Simulation summary

When lithium silver indium selenide (LiAgIn2Se4) in I-4 (-1% (100) biaxial strain) is calculated with HSE06, the calculated minimum direct energy gap is 1.806 eV, the hole effective mass (harmonic mean over directions) is 0.510 m_e, the ΔE vs. the undeformed cell is 0.747 meV atom⁻¹ and the mean in-plane stress σ∥ (positive = tensile) is -0.443 GPa. When FeMo4CoAl6 in Amm2 is calculated with PET-OMat-S (machine-learned potential), the atomic volume is 14.6 Å³ per atom. We ran r²SCAN on CsNaMgPb in Ama2 (-0.75% uniaxial strain along [001]) and found that its largest Pb–ligand distance in the first coordination shell is 2.829 angstrom. We ran PBEsol on La4AsTe7 in P-4m2 and found that its enthalpy of formation is -1.39 eV per atom. We ran r²SCAN on TiCoIrAg in P4222 (remark: doubtful) and found that its D_calc is 11.47 g cm⁻³, its mean distance to the closest neighbouring atom is 2.612 angstrom, its cell length a is 6.316 angstrom, its c is 5.905 angstrom and its mean Ag-site bond distance (CN = 8) is 2.732 angstrom. When Hf2TeSe6 in P-31m is calculated with r2SCAN+D3(BJ), the D_calc is 6.763 g cm⁻³, the mean distance to the closest neighbouring atom is 2.685 angstrom, the cell length a is 6.640 angstrom, the c is 6.163 angstrom and the mean Hf-site bond distance (CN = 6) is 2.674 angstrom. We ran PBEsol on ZrTi5S8 in Cmmm (+1.5% uniaxial strain along [001]) and found that its near-Fermi-level density of states (DOS, window half-width ≈ 0.4 eV) is 0.680 states/eV per atom and its uniaxial stress (tension positive) is 2.195 GPa. When cesium niobium chloride (CsNbCl3) in P6_3/mmc is calculated with MACE-MPA-0 (machine-learned potential) (remark: doubtful: it relaxed to a cell whose proportions differ from the given one's by over 8%; without LO-TO splitting), the ω_max(Γ) is 243 cm-1. We ran HSE06 on MgTaRu2 in Fm-3m and found that its calculated band gap is 0.00 eV. When Fe2PtPd intermetallic in Pmmm is calculated with AM05, the near-Fermi-level density of states (DOS, window half-width ≈ 0.2 eV) is 0.645 states/eV per atom, the avg. Fermi velocity vF is 4.478 10⁵ m/s, the spin polarization P close to the Fermi level is -47.35 % and the maximum atom-resolved spin moment is 2.866 μ_B. When MgPd3Cu2 in P-3m1 (+3% biaxial strain in the (10-10) plane) is calculated with LDA, the ΔE vs. the undeformed cell is 16.83 meV atom⁻¹ and the mean in-plane stress σ∥ (positive = tensile) is 6.668 GPa. We ran LAK on Rh4Hf4Sb3As in P-43m and found that its enthalpy of formation is -0.98 eV per atom. When C4H10O in P1 is calculated with SevenNet-0+D3(BJ) (machine-learned potential) (remark: without LO-TO splitting), the ω_max(Γ) is 3184 cm-1. When indium aluminum antimonide (InAlSb2) in P-4m2 (at a pressure of 2 GPa) is calculated with r²SCAN, the hole effective mass (harmonic mean over directions) is 0.144 m_e. When copper gallium aluminum sulfide (Cu2GaAlS4) in P1 is calculated with WC (remark: doubtful: it includes the strain energy of another functional's geometry), the total-energy difference E − E(ordered I-42m) is 40.01 meV atom⁻¹. We ran HSE06 on Pd3Cu3Sn2 in Pmmm and found that its calculated band gap is 0.00 eV.